Calculated properties

In-Ga-Zn oxide (amorphous, 3:2:1 metal atomic ratio), Zn atom (bonded to 4 O; to 5 O without the defect; 3.66 Å from the defect) at an O vacancy holding one H (charge +1; as H on metal; the missing O was bonded to 1 In, 2 Ga and 1 Zn; nearest metals Ga at 1.8 Å, In at 2.0 Å, Ga at 2.6 Å, Zn at 3.1 Å and Ga at 3.2 Å) / r2SCAN meta-GGA (remark: not checked against measurements; a learned potential made the glass; without the cell's charged background, about 0.2 eV higher per unit of positive charge; with the core hole its sign may differ) / initial-state contribution to the Zn 1s binding energy shift from the average over Zn atoms in the defect-free film 0.53 eV / initial-state chemical shift of the Zn 1s XPS binding energy from the same atom's defect-free value 0.39 eV
amorphous In-Ga-Zn oxide (In:Ga:Zn = 5:1:6), Zn atom (bonded to 3 O; to 4 O without the defect; 1.68 Å from the defect) at an O vacancy (charge 0; the missing O was bonded to 4 Zn; nearest metals Zn at 1.6 Å, Zn at 1.6 Å, Zn at 1.7 Å, Zn at 2.1 Å and Ga at 3.5 Å) / r2SCAN meta-GGA (remark: not checked against measurements; a learned potential made the glass; with the core hole its sign may differ) / initial-state contribution to the Zn 1s binding energy shift from the average over Zn atoms in the defect-free film 0.64 eV / initial-state chemical shift of the Zn 1s XPS binding energy from the same atom's defect-free value 0.81 eV
In-Ga-Zn oxide (amorphous, 1:1:4 metal atomic ratio), Zn atom (bonded to 5 O; 2.56 Å from the defect) at an O vacancy with one H 2.1 Å away (charge -1; as H on metal; the missing O was bonded to 1 Ga and 2 Zn; the metals nearest to the vacant site are Ga at 1.5 Å, Zn at 1.6 Å, Zn at 1.9 Å, Ga at 3.3 Å and Zn at 3.4 Å) / r2SCAN meta-GGA (remark: not checked against measurements; a learned potential made the glass; it may ionize in a larger cell; metals trap two of the electrons, and in HSE06 such forms are almost never as stable as charge +1; without the cell's charged background, about 0.2 eV higher per unit of positive charge; with the core hole its sign may differ) / initial-state contribution to the Zn 1s binding energy shift from the average over Zn atoms in the defect-free film -0.33 eV / initial-state chemical shift of the Zn 1s XPS binding energy from the same atom's defect-free value -0.04 eV
non-crystalline In-Zn oxide of metal composition In:Zn = 5:1, Zn atom (bonded to 4 O; 3.84 Å from the defect) at an O vacancy (charge 0; the missing O was bonded to 3 In and 1 Zn; nearest metals In at 2.1 Å, Zn at 2.1 Å, In at 2.1 Å, In at 2.4 Å and In at 3.8 Å) / r2SCAN meta-GGA (remark: not checked against measurements; a learned potential made the glass; it may ionize in a larger cell; with the core hole its sign may differ) / initial-state contribution to the Zn 1s binding energy shift from the average over Zn atoms in the defect-free film 0.36 eV / initial-state chemical shift of the Zn 1s XPS binding energy from the same atom's defect-free value 0.12 eV
non-crystalline Ga-Zn oxide of metal composition Ga:Zn = 2:1, Zn atom (bonded to 3 O; to 4 O without the defect; 2.09 Å from the defect) at an O vacancy with one H 3.4 Å away (charge +1; as H on metal; the missing O was bonded to 2 Ga and 1 Zn; the metals nearest to the vacant site are Ga at 1.7 Å, Ga at 2.0 Å, Zn at 2.1 Å, Ga at 3.3 Å and Zn at 3.4 Å) / r2SCAN meta-GGA (remark: not checked against measurements; a learned potential made the glass; without the cell's charged background, about 0.2 eV higher per unit of positive charge; with the core hole its sign may differ) / initial-state contribution to the Zn 1s binding energy shift from the average over Zn atoms in the defect-free film 1.03 eV / initial-state chemical shift of the Zn 1s XPS binding energy from the same atom's defect-free value 0.78 eV
amorphous In-Ga-Zn oxide (In:Ga:Zn = 1:3:2), Zn atom (bonded to 4 O; 3.37 Å from the defect) at an O vacancy holding one H (charge +1; as H on metal; the missing O was bonded to 2 Ga and 2 Zn; nearest metals Zn at 1.7 Å, Ga at 1.9 Å, Ga at 2.3 Å, Zn at 2.4 Å and Ga at 3.4 Å) / r2SCAN meta-GGA (remark: not checked against measurements; a learned potential made the glass; without the cell's charged background, about 0.2 eV higher per unit of positive charge; with the core hole its sign may differ) / initial-state contribution to the Zn 1s binding energy shift from the average over Zn atoms in the defect-free film 0.19 eV / initial-state chemical shift of the Zn 1s XPS binding energy from the same atom's defect-free value 0.01 eV
amorphous In-Ga-Zn oxide (In:Ga:Zn = 1:2:1), Zn atom (bonded to 4 O; 3.85 Å from the defect) at interstitial H (charge -1; as H on metal; nearest metals Ga at 1.5 Å, Ga at 2.6 Å, Ga at 2.8 Å, Ga at 3.4 Å and Zn at 3.4 Å) / r2SCAN meta-GGA (remark: not checked against measurements; a learned potential made the glass; usually not the lowest form at this charge; includes a lasting rearrangement of the glass; without the cell's charged background, about 0.2 eV higher per unit of positive charge; with the core hole its sign may differ) / initial-state contribution to the Zn 1s binding energy shift from the average over Zn atoms in the defect-free film -0.33 eV / initial-state chemical shift of the Zn 1s XPS binding energy from the same atom's defect-free value 0.12 eV
non-crystalline Ga-Zn oxide of metal composition Ga:Zn = 1:2, Zn atom (bonded to 3 O; 3.90 Å from the defect) at interstitial H (charge -1; as H on metal; nearest metals Zn at 1.6 Å, Zn at 1.7 Å, Zn at 2.9 Å, Zn at 3.1 Å and Ga at 3.2 Å) / r2SCAN meta-GGA (remark: not checked against measurements; a learned potential made the glass; usually not the lowest form at this charge; without the cell's charged background, about 0.2 eV higher per unit of positive charge; with the core hole its sign may differ) / initial-state contribution to the Zn 1s binding energy shift from the average over Zn atoms in the defect-free film 0.37 eV / initial-state chemical shift of the Zn 1s XPS binding energy from the same atom's defect-free value -0.14 eV
amorphous Ga-Zn oxide (Ga:Zn = 1:5), Zn atom (bonded to 4 O; 3.10 Å from the defect) at an O vacancy with one H 2.8 Å away (charge -1; as H on metal; the missing O was bonded to 1 Ga and 2 Zn; the metals nearest to the vacant site are Zn at 1.5 Å, Ga at 1.6 Å, Zn at 1.9 Å, Zn at 3.2 Å and Zn at 3.5 Å) / r2SCAN meta-GGA (remark: not checked against measurements; a learned potential made the glass; metals trap two of the electrons, and in HSE06 such forms are almost never as stable as charge +1; without the cell's charged background, about 0.2 eV higher per unit of positive charge; with the core hole its sign may differ) / initial-state contribution to the Zn 1s binding energy shift from the average over Zn atoms in the defect-free film -0.26 eV / initial-state chemical shift of the Zn 1s XPS binding energy from the same atom's defect-free value 0.15 eV
non-crystalline In-Zn oxide of metal composition In:Zn = 1:2, Zn atom (bonded to 4 O; 2.88 Å from the defect) at an O vacancy holding two H (charge +2; as one H on metal and a hydroxyl; the missing O was bonded to 1 In and 3 Zn; nearest metals Zn at 1.9 Å, Zn at 2.0 Å, In at 2.2 Å, Zn at 2.2 Å and Zn at 2.8 Å) / r2SCAN meta-GGA (remark: not checked against measurements; a learned potential made the glass; without the cell's charged background, about 0.2 eV higher per unit of positive charge; with the core hole its sign may differ) / initial-state contribution to the Zn 1s binding energy shift from the average over Zn atoms in the defect-free film 0.21 eV / initial-state chemical shift of the Zn 1s XPS binding energy from the same atom's defect-free value -0.07 eV
In-Ga-Zn oxide (amorphous, 3:1:1 metal atomic ratio), Zn atom (bonded to 4 O; 2.69 Å from the defect) at interstitial H (charge -1; as a hydroxyl; nearest metals Zn at 2.4 Å, Zn at 2.7 Å, In at 2.7 Å, In at 2.9 Å and In at 2.9 Å) / r2SCAN meta-GGA (remark: not checked against measurements; a learned potential made the glass; metals trap two of the electrons, and in HSE06 such forms are almost never as stable as charge +1; includes a lasting rearrangement of the glass; without the cell's charged background, about 0.2 eV higher per unit of positive charge; with the core hole its sign may differ) / initial-state contribution to the Zn 1s binding energy shift from the average over Zn atoms in the defect-free film -0.09 eV / initial-state chemical shift of the Zn 1s XPS binding energy from the same atom's defect-free value 0.03 eV
amorphous In-Zn oxide (In:Zn = 1:5), Zn atom (bonded to 4 O; 3.97 Å from the defect) at an O vacancy (charge 0; the missing O was bonded to 4 Zn; nearest metals Zn at 1.7 Å, Zn at 1.7 Å, Zn at 1.8 Å, Zn at 2.4 Å and Zn at 3.2 Å) / r2SCAN meta-GGA (remark: not checked against measurements; a learned potential made the glass; with the core hole its sign may differ) / initial-state contribution to the Zn 1s binding energy shift from the average over Zn atoms in the defect-free film -0.10 eV / initial-state chemical shift of the Zn 1s XPS binding energy from the same atom's defect-free value -0.07 eV
amorphous In-Zn oxide (In:Zn = 1:3), Zn atom (bonded to 4 O; 3.65 Å from the defect) at interstitial H (charge +1; as a hydroxyl; nearest metals Zn at 2.3 Å, In at 2.5 Å, In at 2.5 Å, In at 2.7 Å and In at 2.8 Å) / r2SCAN meta-GGA (remark: not checked against measurements; a learned potential made the glass; without the cell's charged background, about 0.2 eV higher per unit of positive charge; with the core hole its sign may differ) / initial-state contribution to the Zn 1s binding energy shift from the average over Zn atoms in the defect-free film -0.14 eV / initial-state chemical shift of the Zn 1s XPS binding energy from the same atom's defect-free value 0.02 eV
In-Ga-Zn oxide (amorphous, 2:1:3 metal atomic ratio), Zn atom (bonded to 4 O; 3.55 Å from the defect) at interstitial H (charge -1; as H on metal; nearest metals In at 1.9 Å, In at 2.0 Å, In at 3.0 Å, Zn at 3.5 Å and Zn at 3.6 Å) / r2SCAN meta-GGA (remark: not checked against measurements; a learned potential made the glass; usually not the lowest form at this charge; includes a lasting rearrangement of the glass; without the cell's charged background, about 0.2 eV higher per unit of positive charge; with the core hole its sign may differ) / initial-state contribution to the Zn 1s binding energy shift from the average over Zn atoms in the defect-free film -0.18 eV / initial-state chemical shift of the Zn 1s XPS binding energy from the same atom's defect-free value -0.01 eV
reduced-density amorphous InGaZnO₄ (ρ = 5.53 g cm⁻³), Zn atom (bonded to 4 O; 1.51 Å from the defect) at an O vacancy (charge +2; the missing O was bonded to 1 In, 1 Ga and 2 Zn; nearest metals Zn at 1.5 Å, Ga at 2.3 Å, In at 2.4 Å, Ga at 3.2 Å and Zn at 3.3 Å) / r2SCAN meta-GGA (remark: not checked against measurements; a learned potential made the glass; without the cell's charged background, about 0.2 eV higher per unit of positive charge; with the core hole its sign may differ) / initial-state contribution to the Zn 1s binding energy shift from the average over Zn atoms in the defect-free film 0.60 eV / initial-state chemical shift of the Zn 1s XPS binding energy from the same atom's defect-free value 0.39 eV
amorphous In-Ga-Zn oxide (In:Ga:Zn = 2:3:1), Zn atom (bonded to 4 O; 3.26 Å from the defect) at an O vacancy holding one H (charge +1; as H on metal; the missing O was bonded to 2 In and 1 Ga; nearest metals Ga at 1.9 Å, In at 1.9 Å, In at 2.5 Å, Ga at 2.9 Å and Zn at 3.0 Å) / r2SCAN meta-GGA (remark: not checked against measurements; a learned potential made the glass; without the cell's charged background, about 0.2 eV higher per unit of positive charge; with the core hole its sign may differ) / initial-state contribution to the Zn 1s binding energy shift from the average over Zn atoms in the defect-free film -0.34 eV / initial-state chemical shift of the Zn 1s XPS binding energy from the same atom's defect-free value 0.05 eV